First-principles data

1. hexagonal Sb₂Te in P3̄m1, no. 164, along: 0 0 1: r2SCAN+D4 theoretical tensile strength 1.1 GPa, tensile strain at maximum stress 16 %